First-principles data

formula, system, functional, remark, result
gas-phase reaction Pt(acac)2 + Zn(C2H5)2 → Pt(C2H5)(acac) + Zn(C2H5)(acac), acac: acetylacetonate, transition-state theory with Eckart tunneling on ωB97M-V//ωB97X-D3(BJ), not checked against measurements, "log10 of the rate constant in cm³ molecule⁻¹ s⁻¹ (100 °C, high-pressure limit) -26.3; log10 of the rate constant in cm³ molecule⁻¹ s⁻¹ (200 °C, high-pressure limit) -24.0; log10 of the rate constant in cm³ molecule⁻¹ s⁻¹ (300 °C, high-pressure limit) -22.5; log10 of the rate constant in cm³ molecule⁻¹ s⁻¹ (400 °C, high-pressure limit) -21.5"
gas-phase reaction CH3CH2SH + Si(OH)(OSiH3)3 → H2O + Si(OSiH3)3(SCH2CH3), second reactant: a molecular model of a lone silanol; surface modeled: silica, transition-state theory with Eckart tunneling on PBE0-D3(BJ)//ωB97X-D3(BJ), not checked against measurements, "log10 of the rate constant in cm³ molecule⁻¹ s⁻¹ (100 °C, high-pressure limit) -34.8; log10 of the rate constant in cm³ molecule⁻¹ s⁻¹ (200 °C, high-pressure limit) -31.1; log10 of the rate constant in cm³ molecule⁻¹ s⁻¹ (300 °C, high-pressure limit) -28.6; log10 of the rate constant in cm³ molecule⁻¹ s⁻¹ (400 °C, high-pressure limit) -26.8"
exchange reaction Ti(CH3)Cl3(g) + Si2H6(g) → TiHCl3(g) + CH3SiH2SiH3(g), -, transition-state theory with Eckart tunneling on ωB97M-V//ωB97X-D3(BJ), not checked against measurements, "log10 of the rate constant in cm³ molecule⁻¹ s⁻¹ (100 °C, high-pressure limit) -32.7; log10 of the rate constant in cm³ molecule⁻¹ s⁻¹ (200 °C, high-pressure limit) -29.1; log10 of the rate constant in cm³ molecule⁻¹ s⁻¹ (300 °C, high-pressure limit) -26.7; log10 of the rate constant in cm³ molecule⁻¹ s⁻¹ (400 °C, high-pressure limit) -25.0"
gas-phase reaction of TiF4 with (CH3)3CNH2 to form Ti((CH3)3CNH)F3 by proton transfer and HF elimination, -, transition-state theory with Eckart tunneling on r2SCAN-D4//ωB97X-D3(BJ), the same calculation in ωB97M-V missed its lab check on rates, "log10 of the rate constant in cm³ molecule⁻¹ s⁻¹ (100 °C, high-pressure limit) -22.6; log10 of the rate constant in cm³ molecule⁻¹ s⁻¹ (200 °C, high-pressure limit) -20.9; log10 of the rate constant in cm³ molecule⁻¹ s⁻¹ (300 °C, high-pressure limit) -19.8; log10 of the rate constant in cm³ molecule⁻¹ s⁻¹ (400 °C, high-pressure limit) -19.0"
the gas-phase reaction HfCp2Cl2 + Si(OH)(CH3)(OSiH3)2 → Hf(OSi(CH3)(OSiH3)2)CpCl2 + CpH, second reactant: a molecular model of a silanol beside a methyl; surface modeled: a low-k organosilicate, transition-state theory with Eckart tunneling on PW6B95-D3(BJ)//ωB97X-D3(BJ), not checked against measurements, "log10 of the rate constant in cm³ molecule⁻¹ s⁻¹ (100 °C, high-pressure limit) -23.9; log10 of the rate constant in cm³ molecule⁻¹ s⁻¹ (200 °C, high-pressure limit) -22.6; log10 of the rate constant in cm³ molecule⁻¹ s⁻¹ (300 °C, high-pressure limit) -21.7; log10 of the rate constant in cm³ molecule⁻¹ s⁻¹ (400 °C, high-pressure limit) -21.1"
gas-phase silylation Rh(hfac)(CO)2 + Si2H6 → Rh(SiH3)(CO)2 + SiH3OC(CF3)(CHC(CF3)(O)), hfac: hexafluoroacetylacetonate, transition-state theory with Eckart tunneling on r2SCAN-D4//ωB97X-D3(BJ), not checked against measurements, "log10 of the rate constant in cm³ molecule⁻¹ s⁻¹ (100 °C, high-pressure limit) -28.4; log10 of the rate constant in cm³ molecule⁻¹ s⁻¹ (200 °C, high-pressure limit) -25.5; log10 of the rate constant in cm³ molecule⁻¹ s⁻¹ (300 °C, high-pressure limit) -23.6; log10 of the rate constant in cm³ molecule⁻¹ s⁻¹ (400 °C, high-pressure limit) -22.3"
exchange reaction SiH2I2(g) + Zn(C2H5)2(g) → SiH2ICH2CH3(g) + Zn(C2H5)I(g), -, transition-state theory with Eckart tunneling on r2SCAN-D4//ωB97X-D3(BJ), not checked against measurements, "log10 of the rate constant in cm³ molecule⁻¹ s⁻¹ (100 °C, high-pressure limit) -23.8; log10 of the rate constant in cm³ molecule⁻¹ s⁻¹ (200 °C, high-pressure limit) -22.1; log10 of the rate constant in cm³ molecule⁻¹ s⁻¹ (300 °C, high-pressure limit) -21.0; log10 of the rate constant in cm³ molecule⁻¹ s⁻¹ (400 °C, high-pressure limit) -20.3"
formation of CoH(CH2CHCH2)Cl(CO)2 from Co(CH2CHCH2)(CO)2 and HCl by gas-phase oxidative addition, -, transition-state theory with Eckart tunneling on PW6B95-D3(BJ)//ωB97X-D3(BJ), the same calculation in ωB97M-V missed its lab check on rates; may be far slower at low pressure, "log10 of the rate constant in cm³ molecule⁻¹ s⁻¹ (100 °C, high-pressure limit) -19.7; log10 of the rate constant in cm³ molecule⁻¹ s⁻¹ (200 °C, high-pressure limit) -18.3; log10 of the rate constant in cm³ molecule⁻¹ s⁻¹ (300 °C, high-pressure limit) -17.4; log10 of the rate constant in cm³ molecule⁻¹ s⁻¹ (400 °C, high-pressure limit) -16.7"
the gas-phase reaction HfCpCl3 + cyclo[OSiH2OSiH2] → Hf(OSiH2OSiH2Cl)CpCl2, second reactant: a molecular model of a siloxane ring of two Si; surface modeled: silica, transition-state theory with Eckart tunneling on r2SCAN-D4//ωB97X-D3(BJ), "not checked against measurements; overstated, as the saddle lies below the reactants", "log10 of the rate constant in cm³ molecule⁻¹ s⁻¹ (100 °C, high-pressure limit) -11.3; log10 of the rate constant in cm³ molecule⁻¹ s⁻¹ (200 °C, high-pressure limit) -12.2; log10 of the rate constant in cm³ molecule⁻¹ s⁻¹ (300 °C, high-pressure limit) -12.8; log10 of the rate constant in cm³ molecule⁻¹ s⁻¹ (400 °C, high-pressure limit) -13.1"
gas-phase reaction CH3CH2OH + cyclo[CH2SiH2CH2SiH2] → CH3CH2OSiH2CH2SiH2CH3, second reactant: a molecular model of a carbosilane ring of two Si; surface modeled: a low-k organosilicate, transition-state theory with Eckart tunneling on ωB97M-V//ωB97X-D3(BJ), not checked against measurements, "log10 of the rate constant in cm³ molecule⁻¹ s⁻¹ (100 °C, high-pressure limit) -29.7; log10 of the rate constant in cm³ molecule⁻¹ s⁻¹ (200 °C, high-pressure limit) -26.5; log10 of the rate constant in cm³ molecule⁻¹ s⁻¹ (300 °C, high-pressure limit) -24.4; log10 of the rate constant in cm³ molecule⁻¹ s⁻¹ (400 °C, high-pressure limit) -22.9"
the gas-phase protolysis MoF5 + HI → MoF4I + HF, -, transition-state theory with Eckart tunneling on PBE0-D3(BJ)//ωB97X-D3(BJ), the same calculation in ωB97M-V missed its lab check on rates, "log10 of the rate constant in cm³ molecule⁻¹ s⁻¹ (100 °C, high-pressure limit) -15.0; log10 of the rate constant in cm³ molecule⁻¹ s⁻¹ (200 °C, high-pressure limit) -14.7; log10 of the rate constant in cm³ molecule⁻¹ s⁻¹ (300 °C, high-pressure limit) -14.4; log10 of the rate constant in cm³ molecule⁻¹ s⁻¹ (400 °C, high-pressure limit) -14.2"
gas-phase ligand exchange Mo(CH2CHCH2)Cp(CO)2 + SiH2Cl2 → MoCpCl(CO)2 + SiH2ClCH2CHCH2, -, transition-state theory with Eckart tunneling on PW6B95-D3(BJ)//ωB97X-D3(BJ), "not checked against measurements; part of the path wasn't followed, so the barrier may be higher", "log10 of the rate constant in cm³ molecule⁻¹ s⁻¹ (100 °C, high-pressure limit) -36.2; log10 of the rate constant in cm³ molecule⁻¹ s⁻¹ (200 °C, high-pressure limit) -31.8; log10 of the rate constant in cm³ molecule⁻¹ s⁻¹ (300 °C, high-pressure limit) -28.9; log10 of the rate constant in cm³ molecule⁻¹ s⁻¹ (400 °C, high-pressure limit) -26.9"
gas-phase protolysis Rh(Me-amd)(CO)2 + HCl → RhCl(CO)2 + HMe-amd, "HMe-amd: N,N'-dimethylacetamidine, Me-amd: N,N'-dimethylacetamidinate", transition-state theory with Eckart tunneling on PBE0-D3(BJ)//ωB97X-D3(BJ), "the same calculation in ωB97M-V missed its lab check on rates; overstated, as the saddle lies below the reactants; the pair may be trapped as a complex", "log10 of the rate constant in cm³ molecule⁻¹ s⁻¹ (100 °C, high-pressure limit) -13.3; log10 of the rate constant in cm³ molecule⁻¹ s⁻¹ (200 °C, high-pressure limit) -12.0; log10 of the rate constant in cm³ molecule⁻¹ s⁻¹ (300 °C, high-pressure limit) -12.0; log10 of the rate constant in cm³ molecule⁻¹ s⁻¹ (400 °C, high-pressure limit) -12.2"
exchange reaction WCl6(g) + SiH2I2(g) → WCl5I(g) + SiH2ClI(g), -, transition-state theory with Eckart tunneling on PBE0-D3(BJ)//ωB97X-D3(BJ), not checked against measurements, "log10 of the rate constant in cm³ molecule⁻¹ s⁻¹ (100 °C, high-pressure limit) -34.2; log10 of the rate constant in cm³ molecule⁻¹ s⁻¹ (200 °C, high-pressure limit) -30.2; log10 of the rate constant in cm³ molecule⁻¹ s⁻¹ (300 °C, high-pressure limit) -27.5; log10 of the rate constant in cm³ molecule⁻¹ s⁻¹ (400 °C, high-pressure limit) -25.6"
gas-phase reaction SiCl3(CH2CH2CH3) + SiH(OSiH3)3 → SiHCl2(CH2CH2CH3) + SiCl(OSiH3)3, second reactant: a molecular model of a hydride; surface modeled: silica, transition-state theory with Eckart tunneling on ωB97M-V//ωB97X-D3(BJ), not checked against measurements, "log10 of the rate constant in cm³ molecule⁻¹ s⁻¹ (100 °C, high-pressure limit) -40.5; log10 of the rate constant in cm³ molecule⁻¹ s⁻¹ (200 °C, high-pressure limit) -35.4; log10 of the rate constant in cm³ molecule⁻¹ s⁻¹ (300 °C, high-pressure limit) -32.1; log10 of the rate constant in cm³ molecule⁻¹ s⁻¹ (400 °C, high-pressure limit) -29.7"
gas-phase reaction Si(CH3)3(N(CH3)2) + Si(OH)(NH2)3 → Si(CH3)3(OSi(NH2)3) + HN(CH3)2, second reactant: a molecular model of a silanol on nitride; surface modeled: silicon nitride, transition-state theory with Eckart tunneling on PBE0-D3(BJ)//ωB97X-D3(BJ), not checked against measurements, "log10 of the rate constant in cm³ molecule⁻¹ s⁻¹ (100 °C, high-pressure limit) -24.7; log10 of the rate constant in cm³ molecule⁻¹ s⁻¹ (200 °C, high-pressure limit) -23.1; log10 of the rate constant in cm³ molecule⁻¹ s⁻¹ (300 °C, high-pressure limit) -22.1; log10 of the rate constant in cm³ molecule⁻¹ s⁻¹ (400 °C, high-pressure limit) -21.4"
the gas-phase reaction HfI4 + Si(NH2)(OSiH3)3 → Hf(NH2)I3 + SiI(OSiH3)3, second reactant: a molecular model of an amino group on oxide; surface modeled: silicon oxynitride, transition-state theory with Eckart tunneling on r2SCAN-D4//ωB97X-D3(BJ), "not checked against measurements; the pair has a much lower bound form, so the molecule may stay on the site instead; another of the model's groups binds in the highest saddle, which may lie too low", "log10 of the rate constant in cm³ molecule⁻¹ s⁻¹ (100 °C, high-pressure limit) -23.7; log10 of the rate constant in cm³ molecule⁻¹ s⁻¹ (200 °C, high-pressure limit) -22.5; log10 of the rate constant in cm³ molecule⁻¹ s⁻¹ (300 °C, high-pressure limit) -21.6; log10 of the rate constant in cm³ molecule⁻¹ s⁻¹ (400 °C, high-pressure limit) -21.0"
the gas-phase oxidative addition Ru(chd)(CO)2 + H2 → RuH2(chd)(CO)2, "chd: 1,3-cyclohexadiene", transition-state theory with Eckart tunneling on PBE0-D3(BJ)//ωB97X-D3(BJ), "the same calculation in ωB97M-V missed its lab check on rates; in ωB97M-V at 300 °C it's limited by collisions, so only an upper bound; a lower saddle may exist; overstated, as the saddle lies below the reactants; may be far slower at low pressure", "log10 of the rate constant in cm³ molecule⁻¹ s⁻¹ (100 °C, high-pressure limit) -8.8; log10 of the rate constant in cm³ molecule⁻¹ s⁻¹ (200 °C, high-pressure limit) -8.8; log10 of the rate constant in cm³ molecule⁻¹ s⁻¹ (300 °C, high-pressure limit) -9.0; log10 of the rate constant in cm³ molecule⁻¹ s⁻¹ (400 °C, high-pressure limit) -9.3"
the gas-phase protolysis B(CH3)3 + HCl → BCl(CH3)2 + CH4, -, transition-state theory with Eckart tunneling on ωB97M-V//ωB97X-D3(BJ), this method missed its lab check on rates, "log10 of the rate constant in cm³ molecule⁻¹ s⁻¹ (100 °C, high-pressure limit) -24.9; log10 of the rate constant in cm³ molecule⁻¹ s⁻¹ (200 °C, high-pressure limit) -22.4; log10 of the rate constant in cm³ molecule⁻¹ s⁻¹ (300 °C, high-pressure limit) -20.8; log10 of the rate constant in cm³ molecule⁻¹ s⁻¹ (400 °C, high-pressure limit) -19.6"
gas-phase reaction NH3 + SiCl(OSiH3)3 → HCl + Si(NH2)(OSiH3)3, second reactant: a molecular model of a chloride; surface modeled: silica, transition-state theory with Eckart tunneling on CCSD(T)//ωB97X-D3(BJ), not checked against measurements, "log10 of the rate constant in cm³ molecule⁻¹ s⁻¹ (100 °C, high-pressure limit) -21.9; log10 of the rate constant in cm³ molecule⁻¹ s⁻¹ (200 °C, high-pressure limit) -20.4; log10 of the rate constant in cm³ molecule⁻¹ s⁻¹ (300 °C, high-pressure limit) -19.3; log10 of the rate constant in cm³ molecule⁻¹ s⁻¹ (400 °C, high-pressure limit) -18.6"
reaction of Rh(CH2CHCH2)(CO)2 with CH3OH to form Rh(CH3O)(CO)2 and CH3CHCH2 in the gas phase, -, transition-state theory with Eckart tunneling on PW6B95-D3(BJ)//ωB97X-D3(BJ), the same calculation in ωB97M-V missed its lab check on rates, "log10 of the rate constant in cm³ molecule⁻¹ s⁻¹ (100 °C, high-pressure limit) -23.6; log10 of the rate constant in cm³ molecule⁻¹ s⁻¹ (200 °C, high-pressure limit) -21.7; log10 of the rate constant in cm³ molecule⁻¹ s⁻¹ (300 °C, high-pressure limit) -20.4; log10 of the rate constant in cm³ molecule⁻¹ s⁻¹ (400 °C, high-pressure limit) -19.4"
formation of RhH(NH2)Cl3 from RhCl3 and NH3 by gas-phase oxidative addition, -, transition-state theory with Eckart tunneling on CCSD(T)//ωB97X-D3(BJ), "the same calculation in ωB97M-V missed its lab check on rates; a ground state's spin is unsure; a large T1 diagnostic; needs a change of spin, so may be far slower; may be far slower at low pressure; the pair may be trapped as a complex; its basis overbinds saddles with such heavy atoms, so the barrier is probably too low", "log10 of the rate constant in cm³ molecule⁻¹ s⁻¹ (100 °C, triplet path, high-pressure limit) -21.3; log10 of the rate constant in cm³ molecule⁻¹ s⁻¹ (200 °C, triplet path, high-pressure limit) -19.6; log10 of the rate constant in cm³ molecule⁻¹ s⁻¹ (300 °C, triplet path, high-pressure limit) -18.4; log10 of the rate constant in cm³ molecule⁻¹ s⁻¹ (400 °C, triplet path, high-pressure limit) -17.5"
gas-phase protolysis Ru(EtCp)2 + HI → Ru(EtCp)I + EtCpH, EtCpH: 1-ethylcyclopentadiene, transition-state theory with Eckart tunneling on r2SCAN-D4//ωB97X-D3(BJ), the same calculation in ωB97M-V missed its lab check on rates, "log10 of the rate constant in cm³ molecule⁻¹ s⁻¹ (100 °C, high-pressure limit) -28.2; log10 of the rate constant in cm³ molecule⁻¹ s⁻¹ (200 °C, high-pressure limit) -23.7; log10 of the rate constant in cm³ molecule⁻¹ s⁻¹ (300 °C, high-pressure limit) -21.7; log10 of the rate constant in cm³ molecule⁻¹ s⁻¹ (400 °C, high-pressure limit) -20.5"
the gas-phase ligand exchange SiH2I2 + AlH3 → SiH3I + AlH2I, -, transition-state theory with Eckart tunneling on ωB97M-V//ωB97X-D3(BJ), "not checked against measurements; overstated, as the saddle lies below the reactants", "log10 of the rate constant in cm³ molecule⁻¹ s⁻¹ (100 °C, high-pressure limit) -14.6; log10 of the rate constant in cm³ molecule⁻¹ s⁻¹ (200 °C, high-pressure limit) -14.3; log10 of the rate constant in cm³ molecule⁻¹ s⁻¹ (300 °C, high-pressure limit) -14.1; log10 of the rate constant in cm³ molecule⁻¹ s⁻¹ (400 °C, high-pressure limit) -14.0"